[a dielectric-dependent hybrid + spin-orbit coupling] KNbO3–CaSnO3 heterointerface on KTa0.25Nb0.75O3(001) (remark: this method failed a lab check: barrier for electrons): electron barrier from the first layer into the second = 1.10 eV
[HSE06 + spin-orbit coupling] AlxGa1−xAs (x = 0.3125)–AlxGa1−xAs (x = 0.9375) heterointerface on GaAs(001): electron barrier from the first layer into the second = -0.117 eV, hole barrier from the first layer into the second = 0.367 eV, calculated first layer's gap = 1.72 eV, calculated second layer's gap = 1.97 eV
[HSE06 + spin-orbit coupling] InxGa1−xAs (x = 0.8125)–InxGa1−xAs (x = 0.4375) heterointerface on InP(001): electron barrier from the first layer into the second = 0.134 eV, hole barrier from the first layer into the second = 0.0714 eV, calculated first layer's gap = 0.421 eV, calculated second layer's gap = 0.627 eV
[HSE06 + spin-orbit coupling] InAs–Al0.625Ga0.375As0.4375Sb0.5625 heterointerface on Al0.625Ga0.375As0.4375Sb0.5625(001): electron barrier from the first layer into the second = 1.23 eV, hole barrier from the first layer into the second = -0.0647 eV, calculated first layer's gap = 0.319 eV, calculated second layer's gap = 1.49 eV
[a dielectric-dependent hybrid + spin-orbit coupling] AgNbO3–CaSnO3 heterointerface on LSAT(001) (remark: this method failed a lab check: barrier for electrons): electron barrier from the first layer into the second = 1.53 eV
[HSE06 + spin-orbit coupling] Al0.0625Ga0.9375As0.5Sb0.5/In0.75Al0.25As on InP(001): electron barrier from the first layer into the second = -0.364 eV, hole barrier from the first layer into the second = 0.418 eV, calculated first layer's gap = 0.824 eV, calculated second layer's gap = 0.878 eV
[HSE06 + spin-orbit coupling] In0.875Ga0.125As/Al0.5625Ga0.4375As0.5Sb0.5 on In0.375Al0.625As(001): electron barrier from the first layer into the second = 1.16 eV, hole barrier from the first layer into the second = -0.0622 eV, calculated first layer's gap = 0.376 eV, calculated second layer's gap = 1.47 eV
[HSE06 + spin-orbit coupling] ZnS1−xTex (x = 0.6875)–ZnSe heterointerface on GaAs(001): electron barrier from the first layer into the second = -0.274 eV, hole barrier from the first layer into the second = 0.908 eV, calculated first layer's gap = 1.68 eV, calculated second layer's gap = 2.32 eV
[HSE06 + spin-orbit coupling] InxAl1−xN (x = 0.0625)–AlN heterointerface on GaN(0001): electron barrier from the first layer into the second = 0.409 eV, calculated first layer's gap = 4.72 eV, calculated second layer's gap = 5.08 eV
[HSE06 + spin-orbit coupling] In0.375Ga0.625As0.125Sb0.875–In0.1875Al0.625Ga0.1875As0.1875Sb0.8125 heterointerface on GaSb(001): electron barrier from the first layer into the second = 0.608 eV, hole barrier from the first layer into the second = 0.386 eV, calculated first layer's gap = 0.300 eV, calculated second layer's gap = 1.29 eV
[HSE06 + spin-orbit coupling] GaP1−xSbx (x = 0.625)–InP heterointerface on GaP0.375Sb0.625(110): electron barrier from the first layer into the second = -0.412 eV, calculated second layer's gap = 1.40 eV
[HSE06 + spin-orbit coupling] In0.5Al0.1875Ga0.3125As–InAs1−xPx (x = 0.875) heterointerface on InP(001): electron barrier from the first layer into the second = 0.0509 eV, hole barrier from the first layer into the second = 0.253 eV, calculated first layer's gap = 0.931 eV, calculated second layer's gap = 1.23 eV
[HSE06 + spin-orbit coupling] In0.75Ga0.25As0.5625P0.4375/In0.25Al0.75As on InP(001): electron barrier from the first layer into the second = 0.717 eV, hole barrier from the first layer into the second = 0.143 eV, calculated first layer's gap = 0.894 eV, calculated second layer's gap = 1.75 eV
[HSE06 + spin-orbit coupling] GaAs0.125Sb0.875/AlAs0.25Sb0.75 on In0.425Ga0.575As(001): electron barrier from the first layer into the second = -0.0734 eV, hole barrier from the first layer into the second = 0.581 eV, calculated first layer's gap = 0.674 eV, calculated second layer's gap = 1.18 eV
[HSE06 + spin-orbit coupling] InAs–Al0.75Ga0.25As0.5625Sb0.4375 heterointerface on InP(001): electron barrier from the first layer into the second = 1.11 eV, hole barrier from the first layer into the second = 0.114 eV, calculated first layer's gap = 0.319 eV, calculated second layer's gap = 1.54 eV
[a dielectric-dependent hybrid + spin-orbit coupling] NaSbO3–AgNbO3 heterointerface on NdGaO3(001) (remark: this method failed a lab check: barrier for electrons): electron barrier from the first layer into the second = 0.290 eV